First-principles data

NaCaAl4 (R3m) / r²SCAN / formation energy per atom -0.17 eV per atom
MnCoPtAl (F-43m, No. 216) / r²SCAN / formation energy per atom -0.71 eV per atom
NbVCl6 (Fdd2) / GGA-PBE / formation energy per atom -1.27 eV per atom
Yb5Si3C (P6_3/mcm, No. 193) / r²SCAN / formation energy per atom -0.48 eV per atom
YAgOSe (P4/nmm, No. 129) / r²SCAN / formation energy per atom -2.16 eV per atom
CsCoSnO4 (Pmmn) / r²SCAN+rVV10 / formation energy per atom -1.70 eV per atom
V2MoO8 (Cm, No. 8) / r²SCAN / formation energy per atom -2.30 eV per atom
K3AlH6 (Fm-3m) / HSE / formation energy per atom -0.24 eV per atom
LuBiHfO2 (I4mm) / r²SCAN / formation energy per atom -2.59 eV per atom
wurtzite-kesterite CZSiS, non-spin-polarized / r²SCANh / formation energy per atom -0.73 eV per atom
NeV2S4 (C2/m) / r²SCAN / formation energy per atom -0.86 eV per atom
cesium tetrabromopalladate (P4/mmm, No. 123) / r²SCAN / formation energy per atom -1.39 eV per atom
RbLiFe2O4 (Pma2) / r²SCAN+U / formation energy per atom -1.82 eV per atom
NdAgSe2 (P-42_1m, No. 113) / r²SCAN+rVV10 / formation energy per atom -1.41 eV per atom
Ta2Re2Si (P-3m1, No. 164) / r²SCAN / formation energy per atom -0.01 eV per atom
Pd2InTe4 (C2/m, No. 12) / r²SCAN+rVV10 / formation energy per atom -0.26 eV per atom
RbSm5Te8 (C2/m, No. 12) / GGA-PBE / formation energy per atom -1.41 eV per atom
InAlTe3 (Cc, No. 9) / r²SCAN+rVV10 / formation energy per atom -0.47 eV per atom
NaCuFeF6 (C2) / r²SCAN / formation energy per atom -2.44 eV per atom
lithium platinate (C2/m, No. 12) / r²SCAN / formation energy per atom -1.50 eV per atom
tantalum hemihydride (P4_2, No. 77) / r²SCAN / formation energy per atom -0.13 eV per atom; vs lab value: Ta2H (phase not stated): formation enthalpy = -32.6 kJ/mol, or -0.113 eV/atom (single crystal, 298 K)
Cd2OS (C222, No. 21) / HSE / formation energy per atom -0.85 eV per atom
Na2NiPdF6 (P21/c) / r²SCAN+U / formation energy per atom -2.32 eV per atom
Na5AlSi2O8 (C2, No. 5) / r²SCAN / formation energy per atom -2.58 eV per atom
CsSbBr6 (F-43m, No. 216) / r²SCAN+rVV10 / formation energy per atom -0.91 eV per atom
CoFe2CrO6 (R32, No. 155) / r²SCAN+U / formation energy per atom -1.71 eV per atom
W3O8Cl2 (P6, No. 168) / r²SCAN / formation energy per atom -2.09 eV per atom
Ag2Ga3Cl13 (Cm, No. 8) / r²SCAN+D4 / formation energy per atom -1.08 eV per atom
potassium trifluorochromate(II) (C2/m, No. 12) / r²SCAN / formation energy per atom -2.88 eV per atom
LaReO2N2 (C2/c, No. 15) / HSE / formation energy per atom -1.54 eV per atom
MnNb2S4 (Pc, No. 7) / r²SCAN+rVV10 / formation energy per atom -1.31 eV per atom
GdTh2O5F (P-3m1, No. 164) / r²SCAN / formation energy per atom -4.16 eV per atom